Calculated properties

| crystal | system | theory | remark | result |
|---|---|---|---|---|
| amorphous indium gallium oxide (In:Ga = 3:1) with self-trapped holes forming a peroxide defect of charge +2 | on atoms within a few Å of an O site at the top of the valence band, originally bonded to In at 2.03 Å, In at 2.05 Å, In at 2.21 Å | HSE06 | a learned potential made the glass; not checked against measurements, and a related check on crystals missed; a single hole may be bound too weakly; one site in one model; a lower form of another sort isn't counted | U_eff -0.92 eV |
| N-for-O substitution in amorphous In-Zn oxide with 1 In to every 3 Zn | at an O site originally bonded to Zn at 1.96 Å, Zn at 1.96 Å, Zn at 2.00 Å, Zn at 2.05 Å | HSE06 | a learned potential made the glass; not checked against measurements, and a related check on crystals missed; a single hole may be bound too weakly; one site in one model | U_eff 0.27 eV |
| nitrogen-on-oxygen substitutional defect in InGaZnO₄ (amorphous, 3 K/ps cooling) | at an O site originally bonded to Ga at 1.84 Å, Ga at 1.86 Å, In at 2.20 Å | HSE06 (relaxed in HSE06) | a learned potential made the glass; not checked against measurements, and a related check on crystals missed; one site in one model; includes a lasting rearrangement of the glass | U_eff -0.03 eV |
| Si dangling bond (backed by three N) near the interface of SiO2 on Si3N4 | 2.0 Å into the amorphous Si3N4 from interface 1 | TASK | one site in one model; the same calculation in HSE06 missed its lab check | effective U for charge state 0 2.12 eV |